Computed values

## Na₃SmBr₆ (space group R3̄)
r2SCAN+rVV10 results
G-modulus: 8.9 GPa
tensile modulus: 23.1 GPa
transverse contraction ratio: 0.30
volumetric mass density: 3.75 g/cc
bulk modulus of elasticity: 18.1 GPa
universal elastic anisotropy index: 0.45

## BaNi2P4 (space group I4/mmm)
DFT (r2SCAN) results
bare plasma frequency ωpl: 3.54 eV
√⟨v_F²⟩: 4.78 ×10⁵ m/s
interconnect figure of merit ρλ: 19.8 ×10⁻¹⁶ Ω m²
minimum plasma frequency: 3.36 eV
largest principal value of ωp: 3.63 eV
ρ × λ (best axis): 19.3 ×10⁻¹⁶ Ω m²

## CeSc2Br6 (space group C2/m)
r2SCAN+rVV10 results
n(Br 4p) per atom summed over filled states: 5.3
centre of gravity of the occupied Br 4p states with respect to the top of the valence band: -4.87 eV

## ScAm₂NbO₇ (space group Imma)
DFT (r2SCAN) results
hole mass along the b-axis: 1.2 m0
effective hole mass along the crystallographic c axis: 2.8 m0
hole effective mass along a: 3.6 m0

## NiMnV2O7 (space group C2)
r2SCAN+U results
stiffness matrix element C44: 48.0 GPa
stiffness matrix element C55: 44.1 GPa
stiffness matrix element C66: 31.8 GPa
stiffness matrix element C15: 16.2 GPa
stiffness matrix element C25: 9.9 GPa
stiffness matrix element C35: 1.8 GPa

## NiSbO₂ (space group C222₁)
r2SCAN+U results
average volume per atom: 13.9 Å³/atom

## BaNiCu (space group P2₁/m)
r2SCAN+rVV10 results
bare plasma frequency ωpl: 2.32 eV
√⟨v_F²⟩: 3.06 ×10⁵ m/s
interconnect figure of merit ρλ: 31.4 ×10⁻¹⁶ Ω m²
minimum plasma frequency: 1.42 eV
largest principal value of ωp: 2.70 eV
ρ × λ (best axis): 22.9 ×10⁻¹⁶ Ω m²

## Na₄CoBr₆ (space group Cc)
r2SCAN+U+rVV10 results
formation energy from the elements: -1.42 eV/atom

## PuOBr (space group P4/nmm)
r2SCAN+U results
shortest Pu–O distance: 2.34 angstrom
shortest Pu–Br distance: 3.23 angstrom

## Hf₃Pt₂Si₃ (space group Cmcm)
DFT (r2SCAN) results
imaginary part of the interband dielectric function at 3 eV: 15
imaginary part of the interband dielectric function at 5 eV: 10

## CsNaCeO3 (space group P21/m)
r2SCAN with spin–orbit coupling results
energy separation of the spin-split valence bands: 0.00 meV
spin-splitting parameter α of the valence band: 0.00 eV Å
spin splitting of the conduction band: 0.00 meV
conduction-band spin-splitting coefficient α: 0.00 eV Å

## Hf6ZrIn (space group Amm2)
DFT (r2SCAN) results
unscreened Drude ħω_p: 2.90 eV
lowest principal unscreened plasma frequency: 2.19 eV
lowest volume plasmon energy Ep: 16.42 eV
plasmonic quality factor −ε1/ε2 at 633 nm: 0.08
total solar absorptance of an opaque surface: 39 %
fraction of daylight transmitted by a 10-nm-thick film: 22 %

## Ca₃Au₄In₇ (space group C2/m)
DFT (r2SCAN) results
formation energy from the elements: -0.58 eV/atom

## NiPd₆Cu (space group P4/mmm)
DFT (r2SCAN) results
L* (CIELAB colour): 87
a*: 1
colour coordinate b*: 4
chroma C*: 4

## VMo₅B₄ (space group P4/m)
DFT (r2SCAN) results
G-modulus: 198 GPa
tensile modulus: 491 GPa
transverse contraction ratio: 0.24
volumetric mass density: 8.61 g/cc
bulk modulus of elasticity: 311 GPa
universal elastic anisotropy index: 0.04

## CsFeUN₃ (space group P2₁/m)
DFT (r2SCAN) results
CBM effective mass: 13.00 m0

## Hf2Ni6Al (space group P-3m1)
DFT (r2SCAN) results
mean Bader charge on hafnium atoms: 1.68 e
mean Bader charge on nickel atoms: -0.87 e
mean Bader charge on aluminum atoms: 1.83 e

## PuCl₂F (space group R3m)
r2SCAN+rVV10 results
energy above hull (E_hull): 43 meV/atom
cohesive energy of the solid: 4.84 eV/atom
volumetric mass density: 6.10 g/cc

## trigonal Cs₃Sb₂Cl₉ (space group P3̄m1)
r2SCAN+rVV10 results
E(VB) − E(VB−1): 1.96 eV

## CuIn₅Se₄S₄ (space group P4̄2m)
r2SCAN+rVV10 shifted to the HSE06 gap results
RI at 589 nm (polarization ⊥ c): 2.75
refractive index nc at 589 nm: 2.85

## Ti₃Ru₄Ga (space group Pmmm)
DFT (r2SCAN) results
resistivity × MFP, worst axis: 24.5 ×10⁻¹⁶ Ω m²

## Ag₂BeGeSe₄ (space group I4̄)
r2SCAN shifted to the HSE06 gap results
long-wavelength limit of the optical refractive index n∞: 2.74
high-frequency dielectric constant ε∞: 7.52
n(589 nm): 3.21
long-wavelength refractive-index anisotropy: 0.042
Δn at 589 nm: 0.100
optical absorption edge at 1 μm⁻¹ (direct transitions only): 1.83 eV

## Pd₄CuAl (space group C2/m)
DFT (r2SCAN) results
shortest Pd–Al distance: 2.55 angstrom
shortest Pd–Cu distance: 2.57 angstrom

## MgMnV(PO4)2F2 (space group P1)
hybrid DFT (HSE06) results
calculated band gap: 1.64 eV